Simulation summary

Task: estimate the PET-OMat-S (machine-learned potential) result for TiAl2Pt (P4/mmm).
Answer: single-crystal elastic constant C44 82.71 GPa, Poisson's ratio (Hill) 0.307, aggregate compressional wave velocity V_P 5.265 km/s, polycrystalline transverse sound velocity 2.779 km/s and Debye temperature from elastic constants 372.7 K

Q: What does r2SCAN give for Ti4CoAl3 (Cm) ((001)-plane biaxial strain: +1%, cell clamped out of plane)?
A: The near-Fermi-level density of states (DOS, window half-width ≈ 0.2 eV) is 0.878 states/eV per atom, the E_strained − E_unstrained is 2.696 meV per atom and the mean in-plane stress σ_∥ (positive = tensile) is 2.742 GPa.

Q: What does SevenNet-0 (machine-learned potential) give for OsTlBr6 (R-3m) (-0.75% [11-20] uniaxial strain)?
A: The cell volume per atom is 35.3 Å^3/atom.

Q: What does PET-MAD-S 1.6 (machine-learned potential) give for CaInAlF6 (P312)?
A: The incompressibility is 37 GPa.

Task: estimate the r2SCAN result for Co2Ni (C2/m).
Answer: magnetic moment per atom 1.45 Bohr magnetons per atom

Q: What does DD-r²SCANH give for C5FeO5 (C2/c)?
A: The calculated E_gap is 6.82 eV.

Task: estimate the TM result for Pd3Ni3Ag2AuSn6 (R3).
Answer: calculated E_gap 0.00 eV

Q: What does PBEsol give for GeSiO4 (Fdd2) (+3% [001] uniaxial strain)?
A: The cell volume per atom is 15.2 Å^3/atom.

Task: estimate the PBEsol result for PuB6 (P4/mmm).
Answer: magnetic moment per atom 0.00 Bohr magnetons per atom

Task: estimate the PBEsol+DMFT result for RhPd (I41/amd) (+3% uniaxial strain along [001], other dimensions held).
Answer: long-time d-shell moment in the paramagnet (maximum over sites) 0.285 Bohr magnetons, largest instantaneous d-electron local moment 1.323 Bohr magnetons and ratio of the quasiparticle effective mass to the band mass 1.317

Task: estimate the r2SCAN result for Ni7Ag2 (P-62m).
Answer: near-Fermi-level density of states (DOS, window half-width ≈ 0.2 eV) 0.976 states/eV per atom, spin polarisation near the Fermi level -71.04 %, single-crystal elastic constant C11 172.6 GPa, single-crystal elastic constant C12 204.4 GPa, single-crystal elastic constant C13 92.65 GPa and single-crystal elastic constant C33 299.6 GPa

Task: estimate the rev-vdW-DF2 result for V2Se (P4/nmm) (uniaxially strained by +2.4% along [001], zero transverse strain).
Answer: near-Fermi-level density of states (DOS, window half-width ≈ 0.2 eV) 0.858 states/eV per atom, E_strained − E_unstrained 1.797 meV per atom and axial stress under uniaxial loading (tensile positive) 1.435 GPa